According to r²SCAN-D4//PBE0-D3(BJ), the gas-phase reaction SiH2Br2 + H2O → SiH2Br(OH) + HBr has an enthalpy change of the reaction at 298 K of -11.8 kJ/mol.

At the ωB97M-V//PBE0-D3(BJ) level, the gas-phase reaction Cu(dmap)2 + NH3 → Cu(NH2)(dmap) + Hdmap (dmap: 1-dimethylamino-2-propoxo) (remark: not checked against measurements) shows an enthalpy change of the reaction at 298 K of 109.8 kJ/mol, a ΔG (298 K, 1 bar) of 89 kJ/mol, a ΔG (500 K, 1 bar) of 74 kJ/mol and a ΔG (700 K, 1 bar) of 59 kJ/mol.

At the PBE0-D3(BJ)//ωB97X-D3(BJ) level, the gas-phase abstraction Rh(acac)(cod) + OH → Rh(CH3C(O)CHC(CH2)O)(cod) + H2O (acac: acetylacetonate, cod: 1,5-cyclooctadiene) (remark: the same calculation in ωB97M-V missed its lab check on transition metals' reaction enthalpies) shows a ΔH of reaction at 298 K of -98.9 kJ/mol.

According to PW6B95-D3(BJ)//ωB97X-D3(BJ), the abstraction NbCl5(g) + SiCl3(g) → NbCl4(g) + SiCl4(g) (remark: the same calculation in ωB97M-V missed its lab check on transition metals' reaction enthalpies) has a ΔH of reaction at 298 K of -168.2 kJ/mol.

According to PBE0-D3(BJ), the gas-phase reaction ZrEt(OMe)3 → ZrH(OMe)3 + C2H4 (remark: not checked against measurements) has an enthalpy change of the reaction at 298 K of 130.4 kJ/mol and an entropy of reaction, ΔS_rxn (T = 298 K, P = 1 bar) of 140 J/(mol K).

At the ωB97M(2)//PBE0-D3(BJ) level, the gas-phase reaction BMe2(NEt2) → BHMe2 + EtN=CHMe (remark: not checked against measurements) shows an enthalpy change of the reaction at 298 K of 210.6 kJ/mol.

According to CCSD(T)//PBE0-D3(BJ), the gas-phase reaction Co(CH2CHCH2)(CO)3 → Co(CO)3 + CH2CHCH2 (remark: not checked against measurements; a large T1 diagnostic; the program warned about an electronic state) has a molar reaction enthalpy at 298 K of 279.3 kJ/mol.

According to r²SCAN-D4//PBE0-D3(BJ), the gas-phase reaction SiI3OCH3 → SiHI3 + HCHO (remark: not checked against measurements) has a molar reaction enthalpy at 298 K of 197.8 kJ/mol.

At the optB88-vdW//PBE0-D3(BJ) level, the gas-phase reaction Si2H6 → SiH4 + SiH2 (remark: the same calculation in ωB97M-V missed its lab check) shows a molar reaction enthalpy at 298 K of 221.3 kJ/mol.

According to ωB97M-V//PBE0-D3(BJ), the gas-phase reaction Sn(NEtMe)4 + H2S → Sn(NEtMe)3(SH) + HNEtMe (remark: not checked against measurements) has an enthalpy change of the reaction at 298 K of -63.3 kJ/mol, a ΔG (298 K, 1 bar) of -74 kJ/mol, a ΔG (500 K, 1 bar) of -81 kJ/mol and a ΔG (700 K, 1 bar) of -89 kJ/mol.

At the ωB97M-V//PBE0-D3(BJ) level, the gas-phase reaction SnCl3(NHEt) → SnCl3(NH2) + C2H4 (remark: not checked against measurements) shows an enthalpy change of the reaction at 298 K of 69.3 kJ/mol, a ΔG (298 K, 1 bar) of 19 kJ/mol, a ΔG (500 K, 1 bar) of -16 kJ/mol and a ΔG (700 K, 1 bar) of -52 kJ/mol.

At the PBE0-D3(BJ)//ωB97X-D3(BJ) level, the gas-phase silylation reaction TaF5 + SiH2Cl2 → Ta(SiHCl2)F4 + HF (remark: not checked against measurements) shows a ΔH of reaction at 298 K of 164.9 kJ/mol.

At the PW6B95-D3(BJ)//ωB97X-D3(BJ) level, the gas-phase ligand exchange Al(CH3CH(CH3)O)(CH3)2 + Si2H6 → AlH(CH3CH(CH3)O)(CH3) + CH3SiH2SiH3 (remark: not checked against measurements) shows a ΔH of reaction at 298 K of 5.3 kJ/mol.

According to ωB97M(2)//PBE0-D3(BJ), the gas-phase reaction SbMe3 + H2O → SbMe2(OH) + CH4 (remark: not checked against measurements) has an enthalpy change of the reaction at 298 K of -44.9 kJ/mol.

According to ωB97M-V//PBE0-D3(BJ), the gas-phase reaction MoO2F2 → MoO2F + F has a molar reaction enthalpy at 298 K of 540.8 kJ/mol.

At the PBE0-D3(BJ) level, the gas-phase reaction SiH2(CH3)2 → SiH2CH3 + CH3 (remark: not checked against measurements) shows a molar reaction enthalpy at 298 K of 364.2 kJ/mol and a ΔS_reaction (T = 298 K, P = 1 bar) of 166 J/(mol K).